Computed values

| Crystal | Symmetry | System | Theory | Remark | Result | observed |
|---|---|---|---|---|---|---|
| palladium antimonide (Pd₃Sb₂) | Ibam, orthorhombic | (010) face, 10.9 Å film | r²SCAN+rVV10 | - | DOS within ~0.2 eV of E_F 0.450 states/eV per atom | - |
| silver antimony sulfide (AgSbS₂) | Pnma, orthorhombic | (100) face, 9.3 Å film | PET-OMAD-S (machine-learned potential) | - | surface energy σ 0.33 J/m^2 | - |
| zinc-blende AlP | F-43m | Ir substituting for Al, 1 in 27 | r²SCAN+D3(BJ)-ATM | doubtful | computed widest band gap in the vicinity of the Fermi level 0.645 eV | undoped AlP (F-43m): band gap 2.45 eV (300 K) |
| lutetium lanthanum oxide (LuLaO₂) | R3̄m, rhombohedral | (112̄0) face, 10.1 Å film | SevenNet-l3i5 (machine-learned potential) | - | surface energy σ 0.95 J/m^2 | - |
| SnHg₂GeAs₄ | I4̄, tetragonal | Hg(As)×, 32-atom cell, from the pure elements | DFT-PBEsol | - | formation enthalpy 0.76 eV | - |
| intermetallic Pd₈Au | I4/mmm, tetragonal | V(Pd)× (next to 2 Au and 10 Pd), 27-atom cell | DFT-PBEsol | - | DOS within ~0.4 eV of E_F 1.602 states/eV per atom | - |
| Ti₂Ca₂S₃O₃ | Fmm2, orthorhombic | - | PBEsol+U | doubtful: it includes the strain energy of another functional's geometry | mixing enthalpy with respect to I4/mcm CaTiO₃ and I4/mcm CaTiS₃ 53.31 meV/atom | - |
| Al₂Ga₂TeSe₅ | P1, triclinic | - | DFT-HSE06 | - | mean Se–neighbor distance (2 nearest neighbors) 2.422 angstrom | - |